First-principles data

[transition-state theory on r²SCAN+rVV10 (no better than guessing on published processes)] bare TiN(100) versus amorphous SiO2 with 4.1 OH per nm², initial uptake of tetrakis(ethylmethylamido)hafnium with no inhibitor, precursor at 10 Pa (remark: this method missed its lab check on sticking probabilities; first steps on ideal surfaces, not a film's selectivity; one patch of a glass that a learned potential made; the slab has a lower form; this approach missed its lab check on selectivity; uptake on SiO2 may be too high; uptake on TiN(100) may be too high): log₁₀ of the uptake-rate ratio of TiN(100) to SiO2 at 150 °C = 0.0, log₁₀ of the uptake-rate ratio of TiN(100) to SiO2 at 250 °C = 0.0, log₁₀ of the uptake-rate ratio of TiN(100) to SiO2 at 350 °C = 0.0